DFT results

## trigonal H2NTi2 (P-3m1, no. 164), element: Ti
r2SCAN, with a core hole results
mean Ti 2p3/2 core-level binding energy from core-hole calculations: 454.45 eV
ΔEB of Ti 2p3/2 (max − min over sites): 0.00 eV